Calculated properties

Crystal & Functional & Remark & Result & experimental value \\
\hline
P42/m PdS(100)/Cmc21 Ag2GeS3(110) heterostructure & r²SCAN+rVV10 with HSE06 band edges & - & VBO (film relative to the substrate) 0.20 eV; CBO (film relative to the substrate) -0.54 eV & - \\
P63/mmc MoSe2(0001)/I-42m Cu2HgSiTe4(110) heterostructure & r²SCAN+rVV10 with HSE06 band edges & - & VBO (film relative to the substrate) -0.58 eV; CBO (film relative to the substrate) 0.13 eV & - \\
P-4m2 AlGaAs2(100) [zincblende (110)]/P-3m1 BaMg2Bi2(10-11) heterostructure & r²SCAN+rVV10 with HSE06 band edges & - & VBO (film relative to the substrate) -0.94 eV; CBO (film relative to the substrate) 0.24 eV & - \\
R-3m MgAl2Se4(0001)/Pnma YF3(101) heterostructure & r²SCAN+rVV10 with HSE06 band edges & - & VBO (film relative to the substrate) 5.13 eV; CBO (film relative to the substrate) -3.22 eV & - \\
Pbcn BiVO4(010)/F-43m BeS(110) heterostructure & r²SCAN+rVV10 with HSE06 band edges & - & VBO (film relative to the substrate) -1.66 eV; CBO (film relative to the substrate) -2.19 eV & - \\
R-3 CrCl3(0001)/Fm-3m Na2O(111) heterostructure & r²SCAN+rVV10 with HSE06 band edges & - & VBO (film relative to the substrate) -2.40 eV; CBO (film relative to the substrate) -2.08 eV & - \\
F-43m ZnSe(110)/Fd-3m Ge(110) heterostructure, fit 2 & r²SCAN+rVV10 with dielectric-dependent hybrid r²SCAN band edges & this method missed its lab check & VBO (film relative to the substrate) -1.79 eV; CBO (film relative to the substrate) 0.35 eV & the interface of Ge with ZnSe: valence band offset = 1.44 eV (in size, as-grown Ge overlayer on cleaved ZnSe, synchrotron photoemission), conduction band offset = 0.51 eV (in size, average value, amorphous and crystalline Ge, photoemission) \\
Pnma GeSe(001)/P-4m2 AlGaAs2(001) [zincblende (100)] heterostructure & r²SCAN+rVV10 with HSE06 band edges & - & VBO (film relative to the substrate) 0.05 eV; CBO (film relative to the substrate) -0.37 eV & - \\
I-42d CuInS2(110)/F-43m ZnSe(110) heterostructure & r²SCAN+rVV10 with dielectric-dependent hybrid r²SCAN band edges & - & VBO (film relative to the substrate) 0.71 eV & - \\
C2/m BaBiO3(010)/Pnnm RuSb2(110) heterostructure & r²SCAN+rVV10 with HSE06 band edges & - & VBO (film relative to the substrate) 0.16 eV; CBO (film relative to the substrate) 0.22 eV & - \\
F-43m ZnTe(110)/P-4m2 InGaSb2(112) [zincblende (110)] heterostructure & hybrid DFT (HSE06) & not checked against measurements & VBO (film relative to the substrate) -0.80 eV; CBO (film relative to the substrate) 1.13 eV & - \\
F-43m ZnSe(110) on Fm-3m Na2O(110) & r²SCAN+rVV10 with HSE06 band edges & - & VBO (film relative to the substrate) 1.91 eV; CBO (film relative to the substrate) 0.66 eV & - \\
I-42d ZnGeP2(110)/F-43m ZnS(110) heterostructure & r²SCAN+rVV10 with dielectric-dependent hybrid r²SCAN band edges & not checked against measurements & VBO (film relative to the substrate) 1.54 eV; CBO (film relative to the substrate) -0.54 eV & - \\
F-43m AlP(110)/P-4m2 CdZnTe2(100) [zincblende (110)] heterostructure & r²SCAN+rVV10 with HSE06 band edges & - & VBO (film relative to the substrate) -0.79 eV; CBO (film relative to the substrate) -0.06 eV & - \\
Pnma BaSi2O5(100) on Pnma GeSe(100) & r²SCAN+rVV10 with HSE06 band edges & - & VBO (film relative to the substrate) -1.96 eV; CBO (film relative to the substrate) 3.39 eV & - \\
R-3m Ca2AsI(10-14)/I4/mmm Ca4As2O(001) heterostructure & r²SCAN+rVV10 with HSE06 band edges & - & VBO (film relative to the substrate) 0.02 eV; CBO (film relative to the substrate) 0.26 eV & - \\